Computed values

formula & space group & system & theory & wavenumber of the lowest-lying optical phonon at the Brillouin zone centre (negative if imaginary) [cm^-1] \\
\hline
InGaAlAs3 & Cm & - & PET-MAD-S 1.6 (machine-learned potential) & 66.27 \\
wurtzite SiGe & P63mc & -2% uniaxial strain along [1-100] & PW91 & 68.85 \\
SiC & P6_3/mmc & +2% uniaxial strain along [11-20] & DFT-LDA & 142.8 \\
NiSb2 & Pnnm & +1.6% biaxial strain in the (010) plane & PET-MAD-S 1.6 (machine-learned potential) & 80.27 \\
CdCl2 & - & 2D form, +1% uniaxial strain in its plane, at right angles to a shortest lattice vector & DFT-LDA & 129.9 \\
ordered Si0.25Ge0.75 & P-4m2 & - & GFN1-xTB (tight binding) & 68.92 \\
MoSSe & - & 2D form, +2% biaxial strain in its plane & PET-OMAD-S (machine-learned potential) & 128.2 \\
Sn3SSeTe & Cm & - & PET-OMAD-S (machine-learned potential) & 31.87 \\